{"formula": "orthorhombic Ga₅BP₄Sb₂", "sg": "Pmm2", "xc": "PET-OMat-S (machine-learned potential)", "lowest Γ-point phonon frequency excluding acoustic modes (imaginary reported as negative) [cm⁻¹]": 48.32}
{"formula": "tetragonal ordered Mg₀.₄Hg₀.₂Zn₀.₄Se", "sg": "I4̄m2", "xc": "PET-OMat-S+D3(BJ) (machine-learned potential)", "lowest Γ-point phonon frequency excluding acoustic modes (imaginary reported as negative) [cm⁻¹]": 26.29}
{"formula": "monoclinic Al₆As₅Sb", "sg": "Pm", "xc": "MACE-MPA-0+D3(BJ) (machine-learned potential)", "lowest Γ-point phonon frequency excluding acoustic modes (imaginary reported as negative) [cm⁻¹]": 59.09}
{"formula": "hexagonal MgZrS₂", "sg": "P6₃/mmc", "xc": "MACE-MPA-0+D3(BJ) (machine-learned potential)", "lowest Γ-point phonon frequency excluding acoustic modes (imaginary reported as negative) [cm⁻¹]": 75.49}
{"formula": "rhombohedral ordered Al₀.₅Ga₀.₅", "sg": "R3̄m", "case": "(0001)-plane biaxial strain: -1.5%", "xc": "LDA", "remark": "doubtful: the k-mesh, or the interpolation on it, may be too coarse", "lowest Γ-point phonon frequency excluding acoustic modes (imaginary reported as negative) [cm⁻¹]": 86.04}
{"formula": "tetragonal MgC₂", "sg": "I4/mmm", "xc": "PET-OMAD-S (machine-learned potential)", "lowest Γ-point phonon frequency excluding acoustic modes (imaginary reported as negative) [cm⁻¹]": 142.2}
{"formula": "TaCu2Al5", "sg": "I4/mmm", "xc": "MACE-MPA-0 (machine-learned potential)", "lowest Γ-point phonon frequency excluding acoustic modes (imaginary reported as negative) [cm⁻¹]": 98.90}
{"formula": "hexagonal InBN₂", "sg": "P6̄m2", "xc": "BEEF-vdW", "remark": "doubtful: it relaxed to a cell whose proportions differ from the given one's by over 8%", "lowest Γ-point phonon frequency excluding acoustic modes (imaginary reported as negative) [cm⁻¹]": -267.1}